Computed values

At the PET-OMat-S+D3(BJ) (machine-learned potential) level, the (100) surface of K2MgSnTe4 (I-42m) (17.1 Å film) shows a γ_surf of 0.33 J/m^2.